{"compound": "SiTe₂", "space_group": "Ibam, No. 72", "method": "DFT (r2SCAN)", "computed smallest direct gap [eV]": 0.69}
{"compound": "SrPrCuSe3", "space_group": "Pnma", "method": "r²SCAN+rVV10", "remark": "4f levels left out", "computed smallest direct gap [eV]": 1.22}
{"compound": "Fe₂MoO₆ (iron molybdenum oxide)", "space_group": "Pbcn, No. 60", "method": "r²SCAN+U", "computed smallest direct gap [eV]": 2.22}
{"compound": "Li₃MnAl₃O₇ (lithium manganese aluminum oxide)", "space_group": "R3m, No. 160", "method": "hybrid DFT (HSE06)", "computed smallest direct gap [eV]": 3.25, "ρ [g/cc]": 3.74, "energy relative to competing phases [meV per atom]": 52}
{"compound": "CsMgFeH7", "space_group": "C2", "method": "hybrid DFT (HSE06)", "computed smallest direct gap [eV]": 3.65}
{"compound": "ZrTaVO₇ (zirconium tantalum vanadium oxide)", "space_group": "P2/c, No. 13", "method": "r²SCAN+rVV10", "computed smallest direct gap [eV]": 3.02}
{"compound": "GaTiN₂ (gallium titanium nitride)", "space_group": "P6₃/mmc, No. 194", "method": "DFT (r2SCAN)", "computed smallest direct gap [eV]": 0.54}
{"compound": "SrTiO₂ (strontium titanium oxide)", "space_group": "R-3, No. 148", "method": "r²SCAN+U", "computed smallest direct gap [eV]": 1.31}
{"compound": "2H-LiNbS₂", "method": "r²SCANh", "computed smallest direct gap [eV]": 2.07, "ρ [g/cc]": 4.33, "energy relative to competing phases [meV per atom]": -82}
{"compound": "Cs₂Mg₃H₈ (cesium magnesium hydride)", "space_group": "C2/m, No. 12", "method": "hybrid DFT (HSE06)", "computed smallest direct gap [eV]": 4.08}
{"compound": "SiTeSe", "space_group": "C2/m", "method": "hybrid DFT (HSE06)", "computed smallest direct gap [eV]": 1.76}
{"compound": "MgMoN₂ (magnesium molybdenum nitride)", "space_group": "R3m, No. 160", "method": "hybrid DFT (HSE06)", "computed smallest direct gap [eV]": 2.50}
{"compound": "ScAlZrSe5", "space_group": "Pnma", "method": "r²SCAN+rVV10", "computed smallest direct gap [eV]": 1.08}
{"compound": "intermetallic Y₃AcAu₄Sn₄", "space_group": "P-43m, No. 215", "method": "hybrid DFT (HSE06)", "computed smallest direct gap [eV]": 0.27}
{"compound": "K₈Pb₂O₇(O₂)", "space_group": "P1, No. 1", "method": "hybrid DFT (HSE06)", "computed smallest direct gap [eV]": 2.66, "computed Eg^SOC [eV]": 2.68}
{"compound": "SiBAsO6", "space_group": "P1", "method": "hybrid DFT (HSE06)", "computed smallest direct gap [eV]": 6.26}
{"compound": "Ga₂GeO₅", "space_group": "C2/m, No. 12", "method": "DFT (r2SCAN)", "computed smallest direct gap [eV]": 3.48}
{"compound": "SiNF", "space_group": "Pca2₁, No. 29", "method": "hybrid DFT (HSE06)", "computed smallest direct gap [eV]": 7.34}
{"compound": "AlTiTaO₆ (aluminum titanium tantalum oxide)", "space_group": "P321, No. 150", "method": "hybrid DFT (HSE06)", "computed smallest direct gap [eV]": 4.64, "computed Eg^SOC [eV]": 4.60}
{"compound": "rock-salt BaSe", "space_group": "Fm-3m", "method": "DFT (r2SCAN)", "computed smallest direct gap [eV]": 2.60, "experiment": "smallest direct gap = 3.66 eV (NaCl structure, 2 K, at X)"}
{"compound": "BaSrYTaO₆", "space_group": "R3, No. 146", "method": "DFT (r2SCAN)", "computed smallest direct gap [eV]": 4.38}
{"compound": "GdTaO₄ (gadolinium tantalum oxide)", "space_group": "P2₁/c, No. 14", "method": "hybrid DFT (HSE06)", "computed smallest direct gap [eV]": 5.46}
{"compound": "Na₃AuHf₂O₆ (sodium gold hafnium oxide)", "space_group": "Cm, No. 8", "system": "NSP calculation", "method": "DFT (r2SCAN)", "computed smallest direct gap [eV]": 3.65}
{"compound": "CrS", "space_group": "P42/mmc", "method": "hybrid DFT (HSE06)", "computed smallest direct gap [eV]": 2.85}